Simulation summary

gallium zinc oxide (amorphous, 2 Ga per 1 Zn), Ga atom (bonded to 4 O; 3.64 Å from the defect) at an O vacancy with one H 2.8 Å away (charge -1; as H on metal; the missing O was bonded to 2 Ga and 1 Zn; the metals nearest to the vacant site are Ga at 1.5 Å, Ga at 1.5 Å, Zn at 2.6 Å, Ga at 3.5 Å and Zn at 3.5 Å) | r2SCAN meta-GGA (remark: not checked against measurements; a learned potential made the glass; metals trap two of the electrons; without the cell's charged background, about 0.2 eV higher per unit of positive charge; with the core hole its sign may differ) | initial-state Ga 1s binding-energy shift (relative to its element's mean in the defect-free film): -0.02 eV | initial-state Ga 1s binding-energy shift (relative to the same atom without the defect): -0.17 eV
Ga₂O₃ with an amorphous structure, Ga atom (bonded to 5 O; 2.71 Å from the defect) at an O vacancy holding two H (charge +2; as one H on metal and a hydroxyl; the missing O was bonded to 3 Ga; nearest metals Ga at 1.9 Å, Ga at 2.3 Å, Ga at 2.5 Å, Ga at 2.7 Å and Ga at 2.9 Å) | r2SCAN meta-GGA (remark: not checked against measurements; a learned potential made the glass; without the cell's charged background, about 0.2 eV higher per unit of positive charge; with the core hole its sign may differ) | initial-state Ga 1s binding-energy shift (relative to its element's mean in the defect-free film): 0.44 eV | initial-state Ga 1s binding-energy shift (relative to the same atom without the defect): 0.45 eV